DFT results

Formula  Space group  System  Method  Remark  Result  measured
BiF₅N₂  Immm  lattice fixed to that of SbN₂F₅  G0W0+BSE  -  binding energy of the lowest zero-momentum exciton 3.535 eV; optical gap (lowest bright exciton) 4.485 eV; refractive index at λ = 589 nm from the Bethe–Salpeter equation 1.438  -
GeMo₂SiV₁₂  Fm-3  -  vdW-DF2  -  atomic volume 14.4 Å³ per atom  -
GaSb2Se  R3m  -  HSE06  -  electronic density of states near the Fermi level (within about 0.2 eV) 0.340 states/eV per atom; average Fermi velocity 7.344 10⁵ m/s  -
Ag₃P₁₁  Cm  (100)-plane biaxial strain: +2%  GLLB-SC  -  calculated band-gap energy 1.61 eV  -
CoHfSi₂Ta  I-4m2  -  SevenNet-0 (machine-learned potential)  -  formation energy from the elements -0.54 eV per atom  -
Al₅Pt₃Ti  Imm2  -  WC  doubtful: it includes the strain energy of another functional's geometry  formation energy from the elements -0.79 eV per atom  -
BaRhSnSr  R3m  -  PET-OMat-S (machine-learned potential)  without LO-TO splitting  highest phonon wavenumber at q = 0 (without LO–TO splitting) 180 1/cm  -
beta-OPb  Pbcm  [010] axis strained uniaxially by +2%  rev-vdW-DF2  -  optical absorption threshold at 10 per micron 2.574 eV; reflectance R at λ = 589 nm 27.06 %; real part of the complex refractive index at 589 nm 3.168; imaginary refractive index (589 nm) 0.015; real part of the complex refractive index at 193 nm 1.688; imaginary refractive index (193 nm) 1.670  unstrained OPb (massicot, Pbcm): refractive index = 2.51 (at 589 nm)
CuPd₂Sn₄  R-3m  -  PET-MAD-S 1.6 (machine-learned potential)  -  c44 30.15 GPa; Poisson's ratio (Hill) 0.371; polycrystalline longitudinal sound velocity 3.694 km/s; polycrystalline transverse sound velocity 1.674 km/s; θ_D from elastic constants 204.0 K  -
MgCdHgS3  C2221  -  rMS-RPBEl  -  electron effective mass m* 0.18 m₀  -
ST12 Si  -  -  HSE06+BSE  -  median of the optical transition energies 3.325 eV  -
Cu₄S₆SeTe  P1  -  HSE06  -  calculated E_g^dir 1.780 eV; median of the optical transition energies 3.967 eV  -
KNbS3  Amm2  -3.6% uniaxial strain along [001]  r²SCAN  doubtful: it relaxed to a cell whose proportions differ from the given one's by over 8%  strain energy per atom 1.896 meV atom⁻¹; stress along the uniaxial loading direction (positive for tension) -0.593 GPa  -
AlNb₄Ru₅  P4/mmm  -  r²SCAN  -  formation energy from the elements -0.40 eV per atom  -
As₄Ca₂Ir₃  P4mm  [001] axis strained uniaxially by -0.75%  r²SCAN  -  strain energy per atom 0.341 meV atom⁻¹; stress along the uniaxial loading direction (positive for tension) -0.849 GPa  -
NiPd₆Sn  P4/mmm  -  PBEsol  -  atomic volume 14.6 Å³ per atom  -